## amorphous HfO₂ with 6.7 F atoms/nm², surface Hf atom (bonded to 3 O and 3 F, and to O of the adsorbate; 2.7 Å below the adsorbate-free surface's top heavy atom) beside intact adsorbed Mo(CO)6, coverage 0.84 per nm²
PBEsol ΔSCF on r²SCAN+rVV10 geometries results
remark: its lab check passed, but had no case like this; one small patch, and a learned potential made the glass; the surface is metastable, as it has a lower form; less sure for a transition metal in a compound
core-level Hf 4f7/2 binding-energy shift (relative to the substrate's own line): 0.76 eV